Calculated properties

crystal & system & method & remark & isotropic part of the ⁵¹V A tensor [MHz] & axial anisotropy (A$_∥$ − A$_{iso}$)/2 of the ⁵¹V hyperfine tensor [MHz] \\
\hline
4H-SiC & defect pair of vanadium at the Si position and a vacancy on the C sublattice, 4H polytype, charge -2, spin 1/2, on the hexagonal site of C and the quasi-cubic site of Si, about Cs symmetry, nucleus: V with 3 C at 2.12 to 2.26 Å and 3 Si at 2.49 to 2.59 Å, part of the defect and with the most spin & DD-PBE0 on HSE06 geometries & transition-metal guests' couplings missed their lab check; the orbital term is left out, and may be large & -86.3 & -71.2 \\